DFT results

HSE06 predicts that the Ba 3d5/2 XPS peak of barium strontium titanium oxide Ba₇SrTi₈O₂₄ (I4mm) has a core-electron binding energy (CEBE) measured from the VB top of 772.56 eV.
r2SCAN+U predicts that the O 1s core level of Ba2BiCoO6 (I4/mmm) has a core-electron binding energy (CEBE) measured from the VB top of 527.85 eV.
HSE06 predicts that the S 2p3/2 XPS peak of platinum(II) sulfide (PtS) (P4₂/m) has a core-electron binding energy (CEBE) measured from the VB top of 161.72 eV.
r²SCAN gives the O 1s XPS peak of cubic perovskite BTO (reference: IrO2, in space group 136) a core-electron binding energy (CEBE) measured from the VB top of 527.48 eV, a BE shift of -2.52 eV, a core-level shift in the initial-state approximation of -3.50 eV and a final-state contribution to the core-level shift of 0.99 eV.